DFT results

r2SCAN+rVV10 run on Ba₃AuAs (#12) finished: cell volume per atom = 37 Å³/atom
r²SCAN run on Mg₅ZrRh₆ (#65) finished: unscreened plasma frequency = 5.16 eV, root mean square (RMS) electron velocity on the Fermi surface = 6.31 ×10⁵ m/s, electrical resistivity times electron MFP = 12.1 ×10⁻¹⁶ Ω m², smallest principal plasma frequency = 4.97 eV, largest intraband plasma frequency = 5.40 eV, ρλ product along the best axis = 11.4 ×10⁻¹⁶ Ω m²